Calculated properties

[LDA (VWN)] Ti6In2ON [Fm-3m]: net spin moment = 0.00 Bohr magnetons per atom
[rVV10] TiLaO [#129]: net spin moment = 0.24 Bohr magnetons per atom
[vdW-DF2] RuTiAl [I4mm]: net spin moment = 0.14 Bohr magnetons per atom
[PBEsol+SOC] PtNiCo4Fe6 [#12]: net spin moment = 2.01 Bohr magnetons per atom
[HSE06] wurtzite manganese(II) telluride (remark: not the ground state): net spin moment = 2.50 Bohr magnetons per atom
[HISS] CuAgAsO4 [#82], +4.5% shear strain between [100] and [001]: net spin moment = 0.14 Bohr magnetons per atom
[PBEsol] PbMnAg2Te4 [#121]: net spin moment = 0.43 Bohr magnetons per atom
[PBEsol+SOC] Ni2CoRu2 [#12]: net spin moment = 0.53 Bohr magnetons per atom